DFT results

1. a-InGaZnO4 cooled at a rate of 3 × 10¹² K/s, In atom (with a share of the trapped electrons; neighbours O at 2.16, 2.22, 2.24, 2.27 and 2.36 Å; nearest metal Ga at 2.76 Å; 4.39 Å from the defect) at interstitial H (charge -1; as a hydroxyl; nearest metals Zn at 2.3 Å, Zn at 2.5 Å, In at 2.6 Å, In at 2.6 Å and Ga at 3.0 Å): DFT (r2SCAN) (remark: a learned potential made the glass; it may ionize in a larger cell; metals trap two of the electrons, and in HSE06 such forms are almost never as stable as charge +1) change in s-orbital occupation in the atomic sphere relative to the same atom in the defect-free structure 0.10
2. product complex of the gas-phase protolysis Ru(C2H5)Cp(CO)2 + HCl → Ru(C2H5)Cl(CO)2 + CpH, singlet spin state: ωB97X-D3(BJ) S − S(separated reactants) at 298 K and 1 bar -147.0 J/(mol K), sum of Hirshfeld charges on the atoms of the first reactant 0.29 e
3. α-Al2O3 (R-3c), Li atom occupying an Al lattice site (LiAl), charge state -2, free-carrier scattering neglected, defect concentration 1 × 10²⁰ cm⁻³: PBEsol (partly with r²SCAN force constants) + T-matrix and Boltzmann transport (remark: the same calculation in r2SCAN missed its lab check on dopants that give free carriers; the defect's scattering is probably a little low) average rate of phonon scattering by defects at 2 THz from bond-stiffness changes alone 0.31 ns⁻¹, average rate of phonon scattering by defects at 3 THz from bond-stiffness changes alone 1.6 ns⁻¹, average rate of phonon scattering by defects at 4 THz from bond-stiffness changes alone 7.9 ns⁻¹, average rate of phonon scattering by defects at 6 THz from bond-stiffness changes alone 110 ns⁻¹, average rate of phonon scattering by defects at 8 THz from bond-stiffness changes alone 110 ns⁻¹, average rate of phonon scattering by defects at 12 THz from bond-stiffness changes alone 150 ns⁻¹
4. first intermediate in the aqueous cleavage of the Si-H bond of Si(NH2)3-H (a cluster model of hydrogen-rich nitride or polysilazane) by water, 3 further explicit waters, in pure water, associative path; at this point: adduct: B3LYP-D4/C-PCM Si–H distance to the leaving group 1.489 Å, internuclear separation R(Si–O) of the new bond 1.751 Å, angle of the new bond relative to the bond to the leaving group 97 °
5. indium zinc oxide (amorphous, 1 In per 2 Zn), O atom (bonded to 3 In; 3.92 Å from the defect) at interstitial H (charge -1; as a hydroxyl; nearest metals Zn at 2.5 Å, Zn at 2.5 Å, Zn at 2.7 Å, In at 2.9 Å and Zn at 3.1 Å): DFT (r2SCAN) (remark: such values missed their lab check; a learned potential made the glass; it may ionize in a larger cell; metals trap two of the electrons, and in HSE06 such forms are almost never as stable as charge +1; includes a lasting rearrangement of the glass) C_Q (e²qQ/h) of ¹⁷O 5.30 MHz, η_Q 0.11
6. F-43m InAs with [Te_As] = 1.1×10²¹ cm⁻³ (6.25% of As sites), non-SOC calculation, ordered array of charge-neutral dopants, undoped r2SCAN+rVV10 cell parameters: DFT (r2SCAN) (remark: the same calculation in HSE06 missed its lab check) calculated change in the gap between the host-like VBM and CBM on doping 0.069 eV
7. amorphous Si3N4 with surface densities of 4.3 NH2 and 4.3 NH per nm², reaction C5HF6O2* + H2 → Hhfac + H* at a full inhibitor layer of hexafluoroacetylacetone (enol) (bound by Hhfac + NH2* → C5HO2F6* + NH3; 1.7 per nm²), surface cell area 1.16 nm², p = 10 Pa: transition-state theory on optB88-vdW//r²SCAN+rVV10 (remark: r2SCAN+rVV10 missed its lab check on layers' densities and losses; its edge-sharing tetrahedra may be unusually reactive; one patch of a glass that a learned potential made; the slab has a lower form) activation energy of the reaction from the adsorbed state, from the local Arrhenius slope at 250 °C 2.02 eV, log k (base 10, k in s⁻¹) for the surface reaction from the adsorbed state at 250 °C -10.6, log k_b (base 10, backward reaction, s⁻¹) at 250 °C -0.4, −k_B d ln k_des/d(1/T) of the gaseous product at 250 °C 0.75 eV, base-10 logarithm of the product desorption rate constant in s⁻¹ at 250 °C 10.2, decadic logarithm of the reaction probability per incident molecule at 250 °C -22.6
8. reaction Ru(tmm)(CO)3(g) + 4 SiH2I2(g) → RuSi(s) + SiI4(g) + 2 C2H4(g) + 2 SiI2(g) + 3 CO(g) + 3 H2(g), tmm: trimethylenemethane: CCSD(T) with measured sublimation enthalpies and rev-vdW-DF2's formation energy of the solid enthalpy change of the reaction at 298 K 3.12 eV